Calculated properties

Formula & Space group & System & Theory & Remark & Result \\
\hline
bare C54-TiSi2(001) & - & surface Ti atom (bonded to 8 Si, and to N and Zr of the adsorbate; 0.2 Å above the adsorbate-free surface's top heavy atom) beside reacted ZrCp(NMe2)3 (split into C9H17N2Zr (on Si and Ti) and C2H6N (on Ti)), coverage 0.64 per nm² & r²SCAN ΔSCF on r²SCAN+rVV10 geometries & its lab check passed, but had no case like this; the thin slab distorts; the surface is metastable, as it has a lower form; other products may be lower & Ti 2p3/2 CLS relative to the substrate component 0.93 eV; Ti 2p3/2 initial-state shift vs. the substrate line 1.22 eV; final-state component of the Ti 2p3/2 CLS (referenced to the substrate line) -0.29 eV \\
gaseous Si(CH2SiMe3)F3 & - & name: trifluoro(trimethylsilylmethyl)silane & CCSD(T)//ωB97X-D3(BJ) & not checked against measurements & vertical IP 10.92 eV; IP_ad 9.72 eV \\
reaction ZrCl4(g) + Si2Cl6(g) + 5 H2(g) → ZrSi2(s) + 10 HCl(g) & - & - & optB88-vdW//rev-vdW-DF2 & this method missed its lab check, putting depositions too far uphill & reaction energy (electronic) 8.57 eV; free energy of reaction, ΔG$_{r}$, at 200 °C and a partial pressure of 1 bar for each gas 6.48 eV; free energy of reaction, ΔG$_{r}$, at 300 °C and a partial pressure of 1 bar for each gas 6.05 eV; free energy of reaction, ΔG$_{r}$, at 400 °C and a partial pressure of 1 bar for each gas 5.62 eV \\
a single Nb adatom on bare AlN(10-10) & - & - & r²SCAN+rVV10 & functionals disagree on its spin & shortest distance to an N atom at the transition state of the lowest-barrier hop 1.82 Å; saddle-point height over the outermost atom of the clean surface, lowest-energy hopping path 1.76 Å; q$_{Bader}$(TS), lowest-barrier hop 0.46 e; adatom local spin magnetic moment, magnitude, by Hirshfeld analysis at the saddle of the minimum-barrier hop 2.31 μ_B \\
(101) surface of α-cristobalite SiO$_{2}$ with 4.9 Q³ silanols/nm² & - & band of the Si-O stretch of OH bonded to Si (mixed with the bend of OH bonded to Si; motion of the slab's own bonds; the higher in wavenumber of 2 such; 2 modes per cell) at the reacting site after the step O-H* + Hf(MeCp)2Me(OMe) → O-Hf(MeCp)2Me* + MeOH, 1.6 nm² per periodic cell & r²SCAN+rVV10 & the product may have lower forms & mean bond length ⟨r⟩ of the stretching bonds 1.622 Å; Cartesian force constant of the bonded pair projected onto the bond axis 27.4 eV/Å²; share of the assigned vibration in the band 51 % \\
the aqueous cleavage of the Ga-O bond of GaCl2(H2O)-OGa(OH)2(H2O) (a cluster model of Ga2O3) by HF & - & 3 further explicit waters, etchant at 1 mol/L, a path on which the metal first binds the new group & PBE0-D3(BJ)/SMD//B3LYP-D4 & this method missed its lab check; the metal has fewer neighbors than in many solids, so may react far more easily than its film; the metal may hold too few waters; ωB97M-V's barriers on metals are below measured ones; forms with a further bridge, which can be much lower, were left out & Gibbs free energy barrier at 25 °C (largest rise from the reactants or any preceding minimum) 36.4 kJ mol⁻¹; lg(k/s⁻¹) per bond from Eyring theory at 25 °C and c(etchant) = 1 mol/L 6.4 \\
hydroxylated monoclinic ZrO2(-111), with 4.5 bridging OH per nm² & - & C atom (bonded to 3 H and In; 3.5 Å above the adsorbate-free surface's top heavy atom) of intact adsorbed InMe3, coverage 0.75 per nm² & PBEsol ΔSCF on r²SCAN+rVV10 geometries & its lab check passed, but had no case like this; a bond of the surface opens & C 1s BE (vs. E$_{vac}$ of the adsorbate-free surface, one-point calibration to experiment) 288.00 eV \\
amorphous oxide of Ga and Zn in the atomic ratio 5:1 & - & Ga atom (neighbours O at 1.83, 1.86, 1.90 and 1.93 Å; nearest metal Ga at 2.95 Å; 3.47 Å from the defect) at interstitial H (charge +1; as a hydroxyl; nearest metals Ga at 2.4 Å, Ga at 2.5 Å, Ga at 2.9 Å, Ga at 3.1 Å and Zn at 3.3 Å) & LAK ΔSCF on r²SCAN geometries & not checked against measurements; a learned potential made the glass; without the cell's charged background, about 0.2 eV higher per unit of positive charge & E$_{B}$(Ga 2p) − ⟨E$_{B}$(Ga 2p, defect-free film)⟩ 0.70 eV \\
adsorbate-free Ta (110) facet & - & C atom (in C4H12NSi; bonded to 3 H and Si, and to Ta of the surface) of reacted SiMe2(NMe2)2 (split into C4H12NSi (on Ta), C2H5N (on Ta) and H (on Ta)), at a coverage of 0.81/nm² & r²SCAN ΔSCF on r²SCAN+rVV10 geometries & not checked against measurements; other products may be lower & C 1s CLS (reference: C bonded to 3 H and Si in gaseous BDMADMS, adsorbate-free surface WF added) -0.66 eV; initial-state part of the C 1s shift (relative to C bonded to 3 H and Si in gaseous SiMe2(NMe2)2, after adding the adsorbate-free surface's work function) 2.08 eV; final-state (screening) part of the C 1s shift (relative to C bonded to 3 H and Si in gaseous SiMe2(NMe2)2, after adding the adsorbate-free surface's work function) -2.74 eV \\
inward transport of H at the Al-terminated γ-TiAl(110) surface & - & indices of the four-atom cell, the most weakly bound atom of an adsorbed layer of 10.2 H atoms/nm² (7 per cell), with the others left on the surface, from its most stable site up to 2.15 Å deep to that 2.15 to 5 Å deep & r²SCAN+rVV10 on rescaled rev-vdW-DF2 geometries & not checked against measurements; the slab may have a lower magnetic state & overall classical barrier height (ZPE excluded) 0.49 eV \\
GaN(10$\bar{1}$0) with one OH on each top Ga and one H on each top N, after adsorption of 4.1 HCl per nm² & - & reaction HCl(g) → HCl(surface, split or whole), 0.99 nm² slab cell & RPBE//r²SCAN+rVV10 & not checked against measurements; a rebuilt layer, which a real surface needn't reach & average reaction energy from zero to this coverage -0.67 eV; average reaction energy from 2.0 per nm² to this coverage -0.75 eV \\
Sn on the Zn site at the 180° domain boundary on the (21$\bar{3}$0) plane in wurtzite ZnO & - & IDB* inversion domain boundary, kinks every 2½ unit cells, wall step by motion of these kinks, defect charge +2, 1 defect per 89 Å² of wall & r²SCAN on r²SCAN+rVV10 geometries & not checked against measurements & DW migration barrier, defect-free, same wall area 0.486 eV \\
amorphous oxide of In and Zn in the atomic ratio 5:1 & - & Zn atom (bonded to 4 O; 3.57 Å from the defect) at an O vacancy holding two H (charge +2; as one H on metal and a hydroxyl; the missing O was bonded to 3 In; nearest metals In at 1.9 Å, In at 2.2 Å, In at 2.7 Å, In at 3.1 Å and In at 3.3 Å) & r2SCAN & not checked against measurements; a learned potential made the glass; without the cell's charged background, about 0.2 eV higher per unit of positive charge; with the core hole its sign may differ & initial-state Zn 1s core-level binding energy shift relative to the Zn average in the defect-free film 0.02 eV; change in the atom's initial-state Zn 1s binding energy on introducing the defect -0.01 eV \\
GaP & F$\bar{4}$3m & shear plane (111), shear direction [1$\bar{1}$0], remaining stresses zero & r2SCAN & - & minimum acoustic wave modulus ρv_min² (28% shear strain) 6.0 GPa \\
a-InGaZnO (In:Ga:Zn = 1:1:2) & - & O atom (bonded to 2 Ga and 1 Zn; 2.86 Å from the defect) at interstitial H (charge -1; as H on metal; nearest metals Ga at 1.7 Å, Zn at 1.8 Å, Zn at 2.3 Å, Ga at 2.4 Å and Ga at 3.5 Å) & r2SCAN & not checked against measurements; a learned potential made the glass; usually not the lowest form at this charge; without the cell's charged background, about 0.2 eV higher per unit of positive charge; with the core hole its sign may differ & initial-state O 1s core-level binding energy shift relative to the O average in the defect-free film 0.03 eV; change in the atom's initial-state O 1s binding energy on introducing the defect -0.03 eV \\
SiH$_{3}$(NiPr$_{2}$) on the (111) face of fluorinated bixbyite In$_{2}$O$_{3}$ with 3.4 bridging F/nm² & - & coverage 0.56 per nm², reacted: its Si on 2 O, rearranged, and in the adsorbate 1 Si-H bond opened and 1 N-H bond formed, and in the surface 1 In-F and 1 In-O bonds opened & r²SCAN+rVV10 & not checked against measurements; electrons probably enter the slab's conduction band, so it's sensitive to the cell and method; other products may be lower & E$_{ads}$ for reactive adsorption from the gas phase (negative if exothermic) -2.23 eV \\
an extra Ge atom in amorphous Mo2C & - & relaxed from the largest voids, mean over sites & RPBE on r²SCAN geometries & the same calculation in r2SCAN missed its lab check; a learned potential made the glass; some hops end in hardly any well; some hops don't start from their lowest state; single hops understate the barrier to diffusion & E$_{m}$ of the easiest single hop 1.77 eV; dissolution energy at the saddle point of the lowest-barrier hop, relative to bulk Ge 2.98 eV \\
elementary step Ni(CH$_{2}$CHCH$_{2}$)* → CH$_{2}$CHCH$_{2}$* + Ni* on an Si-terminated NiSi$_{2}$(111) slab carrying 7.8 preadsorbed Si per nm² & - & slab cell with a surface area of 1.15 nm² & r²SCAN+rVV10//rev-vdW-DF2 & the same calculation in rev-vdW-DF2 missed its lab check on clean surfaces' barriers; the surface itself rearranges; the saddle has no imaginary mode on a rigid slab; DFT didn't follow the whole path & activation barrier relative to the adsorbed reactant 1.36 eV; reverse barrier referenced to the products adsorbed separately 1.95 eV \\
HfAl & Cmcm & C at a vacancy of Al near Al on Hf's site & PBEsol & not checked against measurements & formation energy relative to that of interstitial C next to a vacancy of Hf -0.29 eV \\
formation of Al(CH$_{3}$)$_{2}$* and Cl* from Al(CH$_{3}$)$_{2}$Cl* on the Al/Ni-terminated NiAl(110) slab with Al preadsorbed at an areal density of 12.8 nm⁻² & - & slab cell with a surface area of 0.94 nm² & r²SCAN+rVV10//rev-vdW-DF2 & this method puts whole depositions too far uphill; an adsorbed state may be short-lived; the surface itself rearranges & reaction energy with each species adsorbed separately 0.29 eV \\
otherwise bare anatase TiO$_{2}$(001) slab carrying 5.5 adsorbed HBr per nm² & - & removal of one surface atom as H2O(g), 1.28 nm² slab cell & r²SCAN+rVV10 & not checked against measurements; a rebuilt layer, which a real surface needn't reach; an upper bound; the starting surface has a lower form & removal energy at the easiest site found, with any ligands taken from the surface 1.12 eV \\
(10$\bar{1}$4) surface of FeCl$_{2}$ & - & reaction Fe* + Cl* + HI(g) → FeI* + HCl(g) at a top Fe atom (originally bonded to 5 Cl), 1.50 nm² slab cell & r²SCAN+rVV10 & not checked against measurements & ΔE$_{uptake}$ of the ligand -0.06 eV \\
ZnO & - & Li–Ag defect pair (LiZn–AgZn), charge -1, spin 1/2, about Cs symmetry, nucleus: O with 3 Zn at 1.94 to 1.95 Å and 1 Ag at 2.31 Å, 2.31 Å from the atom with the most spin, mean of 2 alike & DD-PBE0 on HSE06 geometries & - & Fermi contact hyperfine coupling a$_{iso}$ of ¹⁷O -22.3 MHz; anisotropic part b of the ¹⁷O hyperfine interaction (A∥ = a$_{iso}$ + 2b) -13.7 MHz; Voronoi atomic spin population ρ 0.077 electrons \\
freestanding (111)-oriented ZrO$_{2}$ thin film 6 cation layers thick, cut from the ferroelectric orthorhombic Pca2_1 phase & - & P ∥ c, 1 × (OH⁻ at +P, H⁺ at −P), 2 Gd_Zr + 1 V_O per 46 Å² cell, dopants in the +P surface cation layer & r²SCAN+rVV10 & not checked against measurements; includes a lasting rearrangement of the host & effective coordination number averaged over Gd sites 6.1; average bond length around gadolinium 2.323 Å; mean net atomic charge of Gd from Bader analysis 2.13 e; closest Gd···Gd contact distance 3.54 Å; distance from the O vacancy to the nearest Gd atom 3.45 Å; mean bond-vector change far from the dopant atoms 0.00 Å \\
bare Al(111) & - & ordered monolayer of the phosphonic acid C11H23O3P (R-PO(OH)2 → RPO3H* + ½ H2, R = undec-10-enyl), 3.63 molecules per nm², 1 per cell & rev-vdW-DF2 & not checked against measurements & work function of the bare surface 4.30 eV \\
otherwise clean Si(001)-2×1 & - & band of the antisymmetric Ge-Si stretch of SiH bonded to two Ge and Si (mixed with the motion of the slab's own bonds; one mode per cell) at the reacting site after the step SiH2* → SiH* + H* (bridging neighbouring atoms of two dimers in one row (Ge and Ge)), 2.4 nm² cell & rev-vdW-DF2 & not checked against measurements; the product may have lower forms & out-of-plane IR intensity per cell 0.1 km/mol \\
InP & - & vacancy–Si defect pair (VP–SiIn), charge +1, spin 1/2, about Cs symmetry, nucleus: P with 4 In at 2.55 to 2.57 Å, 6.28 Å from the atom with the most spin, mean of 2 alike & r²SCAN on HSE06 geometries & the isotropic part lacks core polarization & isotropic component of the phosphorus-31 hyperfine tensor 37.1 MHz; ³¹P anisotropic hyperfine coupling constant b (A∥ = a + 2b) 6.34 MHz \\
oxygen vacancy (V_O) close to the interface of gallium-terminated GaAs(001) with HfO$_{2}$ & - & 4.4 Å into the amorphous HfO2 from interface 2, the lower cation-terminated (001) face of GaAs against HfO2, at a site bonded to 3 Hf & HSE06 & one site in one model; one charge is only metastable; this method missed its lab check & (+1/0) charge transition level above the VBM of GaAs 1.75 eV; conduction band minimum of GaAs minus the (+1/0) charge transition level -0.50 eV; (+1/0) charge transition level above the a-HfO$_{2}$ VBM 3.92 eV; depth of the (+1/0) defect level below the conduction band edge of amorphous HfO$_{2}$ 1.64 eV \\
bixbyite Sc$_{2}$O$_{3}$ & - & Mg replacing Sc (MgSc), Sc site with 6 O ligands, mean bond length 2.12 Å, net spin moment 1 μB when the charge is 0 and 0 μB when it is -1, metastable geometry at charge -1 & r²SCAN + one-dimensional multiphonon theory with HSE06 coupling & the same atoms are lower as another defect; from an extrapolated curve; near or past the s-wave limit, so it only shows fast capture; such values missed their lab check badly, and real capture can be far faster & hole-capture cross section of the -1 charge state at 300 K, direct multiphonon process 5e-15 cm² \\
Mo$_{3}$Al & Pm$\bar{3}$n & vacancy-mediated migration of Ti, Mo-site species + V_Mo pair, chemical-potential range cut off by elemental precipitation or spontaneous vacancies, stability against other compounds not imposed & PBEsol on r²SCAN geometries & the same calculation in r2SCAN missed its lab check; an upper bound; diffusion in real samples may be far faster & Mo-rich activation energy for diffusion via equilibrium vacancies 6.76 eV; Al-rich activation energy for diffusion via equilibrium vacancies 6.44 eV \\
amorphous oxide of In and Ga in the atomic ratio 1:1 & - & Ga atom (bonded to 4 O; to 5 O without the defect; 2.65 Å from the defect) at an O vacancy with one H 3.2 Å away (charge -1; as H on metal; the missing O was bonded to 3 In and 1 Ga; the metals nearest to the vacant site are Ga at 1.7 Å, In at 1.8 Å, In at 2.5 Å, Ga at 3.6 Å and Ga at 3.7 Å) & HSE06 on r²SCAN geometries & such values missed their lab check; a learned potential made the glass; metals trap two of the electrons, and in HSE06 such forms are almost never as stable as charge +1 & C_Q (e²qQ/h) of ⁷¹Ga 27.2 MHz \\
amorphous In-Ga-Zn oxide (In:Ga:Zn = 2:1:1) & - & O atom (bonded to 3 In and 1 Zn; 3.43 Å from the defect) at an O vacancy holding one H (charge +1; as H on metal; the missing O was bonded to 1 In and 2 Ga; nearest metals Ga at 1.7 Å, Ga at 2.2 Å, In at 2.3 Å, In at 3.0 Å and Zn at 3.4 Å) & HSE06 on r²SCAN geometries & such values missed their lab check; a learned potential made the glass & ¹⁷O NMR quadrupolar coupling parameter C_Q 2.22 MHz \\